Computed values

* sulfur solute at the Σ5 (310)[001] coincidence-site-lattice symmetric tilt boundary in bcc molybdenum, lowest-energy site, one solute atom per 0.78 nm²: r²SCAN d_min(S-Mo) at the S solute 2.33 Å, Q_Bader(S solute) -1.32 e, Voronoi cell volume of the S solute 12.0 Å³